First-principles data

Within PBEsol, Si: silicon with 2 Si removed, in charge state +1, structure 81c871 is found to have an energy referenced to the starting point of -1.25 eV.
Within r2SCAN, the (011) face of Ba2 In1 Pd2 [Immm] is found to have a work function φ of 2.18 eV.
Within r2SCAN, Cu2 K1 La1 Sb2 [P-3m1] is found to have a cell volume per atom of 27.2 Å3/atom.
The (001) surface of Ir4ZnB3 [Amm2] was studied in learned potential, on a structure that it relaxed and DFT didn't, where its C adsorption energy from a machine-learned potential (geometry optimized with that potential, not DFT) equals 4.06 eV, its CH3 adsorption energy from a machine learning potential (structure relaxed with that potential, not DFT) equals 0.75 eV and its MLIP adsorption energy of C relative to that of CH3 (MLIP-relaxed structure, no DFT relaxation) equals 3.32 eV.